DFT results

Crystal, Space group, System, Functional, Result
Y2Cu3, "Cmcm, orthorhombic", -, DFT-r2SCAN, formation enthalpy -0.23 eV per atom
Ti4AlSiN2, "P-6m2, hexagonal", -, DFT-r2SCAN, formation enthalpy -1.30 eV per atom
Cu2InAlS4, I-4, (101) surface, r2SCAN+rVV10, surface energy γ 0.70 J m⁻²
CuGeON, "Pmc2_1, orthorhombic", -, r2SCAN+rVV10, formation enthalpy -0.66 eV per atom
Fe2Rh2Al, R-3m, (01-15) surface, RPBE, DFT-RPBE adsorption energy E_ads of O -0.155 eV
Pr2Co2Al(001), "Immm, orthorhombic", -, DFT-r2SCAN, electron work function 2.01 eV
barium copper tin sulfide(0001), "P3_121, trigonal", -, DFT-r2SCAN, surface energy γ 0.51 J m⁻²
La3Mg4Si4, "Immm, orthorhombic", -, DFT-r2SCAN, largest local moment 0.13 Bohr magnetons; μ_0M_s 0.05 T; modulus of the electron spin polarization P(EF) 3 %; min(E_non-FM) − EFM 9 meV per magnetic atom